[r2SCAN+rVV10] UOBr4 (I4/m): 4p-projected electron count per Br site in the occupied bands = 5.1, mean energy of the filled bromine 4p states measured from the valence band edge = -1.28 eV
[r2SCAN+rVV10] Fr3P (P6_3/mmc, #194): 3p-projected electron count per P site in the occupied bands = 4.7, mean energy of the filled phosphorus 3p states measured from the Fermi level = -0.45 eV
[DFT-r2SCAN] La5In3Br (P6_3/mcm, #193): 5p-projected electron count per In site in the occupied bands = 2.2, mean energy of the filled indium 5p states measured from the Fermi level = -1.03 eV, 4p-projected electron count per Br site in the occupied bands = 5.1, mean energy of the filled bromine 4p states measured from the Fermi level = -6.01 eV
[DFT-r2SCAN] BaPdPtAl2 (P4/nmm, #129): 3p-projected electron count per Al site in the occupied bands = 2.2, mean energy of the filled aluminum 3p states measured from the Fermi level = -3.01 eV
[r2SCAN+rVV10] Cs6TeBr4 (Cmcm, #63): 5p-projected electron count per Cs site in the occupied bands = 6.0, mean energy of the filled cesium 5p states measured from the valence band edge = -8.82 eV, 5s-projected electron count per Te site in the occupied bands = 1.9, mean energy of the filled tellurium 5s states measured from the valence band edge = -8.80 eV, 5p-projected electron count per Te site in the occupied bands = 5.4, mean energy of the filled tellurium 5p states measured from the valence band edge = -0.32 eV
[DFT-r2SCAN] Y3CO2 (Immm, #71): 4d-projected electron count per Y site in the occupied bands = 1.7, mean energy of the filled yttrium 4d states measured from the Fermi level = -3.89 eV, 2p-projected electron count per C site in the occupied bands = 3.4, mean energy of the filled carbon 2p states measured from the Fermi level = -2.53 eV, 2p-projected electron count per O site in the occupied bands = 4.9, mean energy of the filled oxygen 2p states measured from the Fermi level = -6.02 eV
[DFT-r2SCAN] Ba3Zn3Ge2 (Cmcm): 4p-projected electron count per Ge site in the occupied bands = 4.2, mean energy of the filled germanium 4p states measured from the Fermi level = -1.69 eV
[r2SCAN+rVV10] YInSe3 (R3m, #160): 4d-projected electron count per Y site in the occupied bands = 1.8, 5s-projected electron count per In site in the occupied bands = 1.0, mean energy of the filled indium 5s states measured from the valence band edge = -6.21 eV, 5p-projected electron count per In site in the occupied bands = 1.5, 4p-projected electron count per Se site in the occupied bands = 4.6, mean energy of the filled selenium 4p states measured from the valence band edge = -1.94 eV